Within DFT (r2SCAN), the (1 1 0) Ta$_8$Nb surface (No. 139) (13.9 Å thick) is found to have a DOS near E$_F$ (about ±0.2 eV) of 1.280 states/eV per atom.

Within r2SCAN+SOC, the (110) surface of ThSb (Pm-3m) (16.2 Å film) (remark: doubtful: it includes the strain energy of another functional's geometry) is found to have a surface formation energy of 0.76 J m-2.

Within HSE12s, the (0 0 1) L-Mg$_2$NF surface (5.0 Å thick) is found to have an ionization energy of 4.43 eV.

Within DFT (r2SCAN), the (1 0 0) surface of NiS$_2$ (nickel disulfide) (No. 58) (18.1 Å thick) is found to have a mean nearest-neighbour distance of 2.135 Å, a height difference between the highest and lowest nuclei in the film of 17.52 Å and a shortest interatomic contact of 2.032 Å.